When PbSb2O6-type CaSb₂O₆ is calculated with TASK, the theoretical difference between the minimum direct gap and the fundamental gap with the TASK functional is 0.36 eV.
We ran TASK on Ba3Lu2Ag2O5Te2 [I4/mmm] and found that its theoretical difference between the minimum direct gap and the fundamental gap with the TASK functional is 0.00 eV.
When Nd₂HfBO₂N₃ [No. 62] is calculated with TASK (remark: 4f levels left out), the theoretical difference between the minimum direct gap and the fundamental gap with the TASK functional is 0.19 eV.
When YPtAlO5 [Pbam] is calculated with TASK, the theoretical difference between the minimum direct gap and the fundamental gap with the TASK functional is 0.00 eV.
We ran TASK on diopside (CaMgSi₂O₆) and found that its theoretical difference between the minimum direct gap and the fundamental gap with the TASK functional is 0.00 eV.
When CaLaAlSiO₆ [No. 216] is calculated with TASK, the theoretical difference between the minimum direct gap and the fundamental gap with the TASK functional is 0.00 eV.
We ran TASK on Ba₂Ta₂O₇ [No. 227] and found that its theoretical difference between the minimum direct gap and the fundamental gap with the TASK functional is 0.00 eV.
We ran TASK on La₂AlRhO₆ [No. 14] and found that its theoretical difference between the minimum direct gap and the fundamental gap with the TASK functional is 0.00 eV.
We ran TASK on Dy₂O₃ [No. 167] (remark: 4f levels left out) and found that its theoretical difference between the minimum direct gap and the fundamental gap with the TASK functional is 0.16 eV.
We ran TASK on SrGa₂B₂O₇ [No. 63] and found that its theoretical difference between the minimum direct gap and the fundamental gap with the TASK functional is 0.05 eV.
When GaCl₂F [No. 2] is calculated with TASK, the theoretical difference between the minimum direct gap and the fundamental gap with the TASK functional is 0.08 eV.
When LiCuAl₂O₄ [No. 164] is calculated with TASK, the theoretical difference between the minimum direct gap and the fundamental gap with the TASK functional is 0.18 eV.